Simulation summary

formula & space group & system & method & remark & result \\
\hline
bare TiN(100) & - & reaction WCl5 → WCl4* + Cl* at a full inhibitor layer of bis(dimethylamino)dimethylsilane (bound by SiMe2(NMe2)2 → SiC4H12N* + C2H6N*; 1.1 per nm²), less one molecule per cell,, 1.78 nm² cell, gas at 10 Pa & transition-state theory on rev-vdW-DF2//r²SCAN+rVV10 & not checked against measurements; its electronic state is in doubt; the product can fall back, so it assumes a further step that takes 1 s; with estimated vibrations & log10(r_net / s⁻¹) per site at 250 °C, competing reactions neglected 0.6; log10(r_net / s⁻¹) per site at 400 °C, competing reactions neglected 0.6; log10(r_net / s⁻¹) per site at 550 °C, competing reactions neglected 0.7 \\
MoOCl2 adsorbed on the Mo/N-terminated (001) surface of β-Mo2N & - & - & rev-vdW-DF2 & this method missed its lab check; some starts fell apart, so it may be short-lived & energy of adsorption (negative = exothermic) -5.01 eV; formation energy relative to Mo(s), HCl(g), H2O(g) and H2(g) -3.93 eV \\
an extra Cu atom in amorphous Ni60Nb40 & - & relaxed from the largest voids, mean over sites & r²SCAN & not checked against measurements; a learned potential made the glass & solution energy relative to bulk Cu 0.61 eV \\
aqueous cleavage of the Si-C bond of SiF-CH2 at a corner of the cage Si4(CH2)6, whose other corners bear H (a cluster model of SiC) by OH⁻ & - & explicit solvation by 3 further H2O, 1 mol dm⁻³ etchant, by an associative mechanism & ωB97M-V/SMD//B3LYP-D4 & this method missed its lab check & free energy of the pre-reaction complex with respect to the isolated reactants at 25 °C 34.9 kJ/mol; Gibbs free energy of the first transition state (Si-O bond formation) relative to the separated reactants at 25 °C 81.9 kJ/mol; Gibbs free energy of the intermediate (adduct) relative to the separated reactants at 25 °C 53.6 kJ/mol; G(TS2) − ΣG(isolated reactants) for Si–C bond breaking with H transfer at 25 °C 118.1 kJ/mol; product-complex free energy at 25 °C, referenced to the free reactants -77.8 kJ/mol \\
titanium disilicide & #70 & substrate-free layer, 2.98 nm thick, parallel to the (001) plane, 14-atomic-layer slab, axes chosen so that a < b < c & RPBE on rescaled r²SCAN geometries & not checked against measurements & excess energy with respect to bulk at 0 K 0.104 eV per atom; surface excess energy based on nominal area at 0 K 1.75 J/m2 \\
IGZO & #10 & tungsten–vacancy defect pair (W_In–V_In), Ga and Zn ordered in rows, charge +1, spin 1/2, on the In site with 6 O at a mean 2.19 Å and the In site with 6 O at a mean 2.19 Å, about C1 symmetry, nucleus: Ga with 5 O at 1.87 to 2.16 Å, 4.78 Å from the atom with the most spin & HSE06 & the isotropic part lacks core polarization & gallium-69 contact hyperfine constant -3.31 MHz; ⁶⁹Ga anisotropic hyperfine parameter b (A∥ = a + 2b) 0.22 MHz \\
pristine α-Al2O3(0001) & - & Si atom (bonded to H and 3 Cl, and to O of the surface) of intact adsorbed SiHCl3, 0.73 nm⁻² coverage & r²SCAN ΔSCF on r²SCAN+rVV10 geometries & not checked against measurements; at best metastable, as a reacted form is lower; a bond of the surface opens & Si 2p3/2 core-electron binding energy shift (ΔCEBE) from Si attached to H and 3 Cl in gaseous SiHCl3 -0.76 eV; initial-state part of the Si 2p3/2 shift (relative to Si bonded to H and 3 Cl in gaseous SiHCl3) 0.44 eV; final-state (screening) part of the Si 2p3/2 shift (relative to Si bonded to H and 3 Cl in gaseous SiHCl3) -1.20 eV \\
β-silicon nitride & #176 & osmium atom occupying a silicon lattice site (Os_Si), spin state with total moment 2 μB for defect charge +2 and 1 μB for defect charge +1 & DD-r²SCAN & the spin is unsure; such values missed their lab check & Franck–Condon shift dFC in charge state +2, from the geometry of charge state +1 0.57 eV; HR factor, q = +2, starting at the q = +1 geometry 6.9; effective phonon energy ħΩ in charge state +2, along the +2/+1 configuration coordinate 68 meV; Franck–Condon shift dFC in charge state +1, from the geometry of charge state +2 0.59 eV; HR factor, q = +1, starting at the q = +2 geometry 7.0; effective phonon energy ħΩ in charge state +1, along the +2/+1 configuration coordinate 70 meV \\